PET-OMat-S (machine-learned potential) run on Ga2AlSb3 (space group Imm2) finished: average volume per atom = 30 A^3/atom
LDA run on In3Ga2P5 (space group I-4m2) finished: average volume per atom = 23 A^3/atom
MS2 run on K3NaTe2O6 (space group No. 147) finished: average volume per atom = 18 A^3/atom
GGA-PBE run on GaAlNSb (space group No. 25) finished: average volume per atom = 19 A^3/atom